According to DD-RSH-CAM, LiPO3 (lithium metaphosphate) (space group I-42d) has a theoretical band gap of 10.99 eV.

According to PBE, Ti3TaC4 (space group I4/mmm) has a magnetic moment of 0.00 μB/atom.

At the PBEsol level, TiCo4P2 (space group P4_2/mnm) shows a magnetic moment of 0.00 μB/atom.

At the r2SCAN level, CoNi3Ge3Sb (space group Pm) shows a formation energy of -0.17 eV/atom.

At the r2SCAN level, TlCaBr3 (thallium calcium bromide) (space group Pnma) shows a formation energy of -1.79 eV/atom.

According to r2SCAN, EuPtIn4 (space group Cmcm) has a magnetic moment of 0.00 μB/atom.

According to r2SCAN+rVV10, CaMg2Mn6P6 (space group P-3m1) has a volume of 18.0 Å³/atom.

According to HSE06, BaTeS3 (space group Pnma) has a theoretical least direct gap of 2.95 eV.

At the PBE level, V2O2BrCl (space group R3) shows a largest atomic moment of 1.47 μB, a magnetisation of 0.41 T and a lead of parallel spins over the best other order of 58 meV per magnetic atom.

According to r2SCAN+rVV10, RbRu2O5(OH) (space group Imm2) has a density of 5.48 g/cm³, an energy above competing phases of 160 meV/atom, a cohesive energy of 4.48 eV/atom and a states at Fermi level of 0.11 per eV per atom.

At the r2SCAN+U+rVV10 level, VF2 (vanadium(II) fluoride) (space group Pbcn) shows a largest atomic moment of 2.27 μB, a magnetisation of 0.00 T and a lead of parallel spins over the best other order of -8 meV per magnetic atom.

At the r2SCAN level, DyTaRh6 (space group Fm-3m) shows a formation energy of -0.59 eV/atom.

According to r2SCAN+U, SrCo2O3 (space group Cmcm) has a largest atomic moment of 2.59 μB, a magnetisation of 0.00 T and a lead of parallel spins over the best other order of -20.6 meV per magnetic atom.

According to r2SCANh, PbGeF6 (space group R-3m) has a theoretical band gap of 7.09 eV.

According to r2SCAN, Lu2Co3Si (space group P6_3/mmc) has a magnetic moment of 0.00 μB/atom.

According to r2SCAN+rVV10, from the elastic constants, RbVCl3 (space group P6_3/mmc) has a longitudinal sound speed of a polycrystal of 3.25 km/s, a shear sound speed of a polycrystal of 1.56 km/s and a Debye temperature from the elastic constants of 166 K.

According to r2SCAN, Sr2MgPoO6 (space group R-3) has a volume of 13.3 Å³/atom.

According to PBE, Ta5Ge2C3 (space group R-3m) has a magnetic moment of 0.00 μB/atom.

At the G₀W₀@r2SCAN level, LuAl(BO3)2 (space group R-3) shows a least direct gap by G0W0 from r2SCAN of 9.13 eV and an excess of the least direct gap over the band gap by G0W0 from r2SCAN of 0.00 eV.

According to HSE06, Ir2SbAsTe2 (space group P2_1) has a theoretical least direct gap of 1.65 eV.

According to r2SCAN+rVV10, RbAlCl4 (space group Pnma) has a volume of 29.1 Å³/atom.

According to r2SCAN+rVV10, Cs3Au5Te4 (space group C2/m) has a volume of 37.4 Å³/atom.

According to r2SCAN+U, CsMnHP3O10 (space group C2) has a density of 3.13 g/cm³ and an energy above competing phases of -32 meV/atom.

According to r2SCAN+rVV10, CrB2O4F2 (space group Cm) (remark: the magnetic order is undecided) has a largest atomic moment of 1.49 μB, a magnetisation of 0.00 T and a lead of parallel spins over the best other order of 0.0 meV per magnetic atom.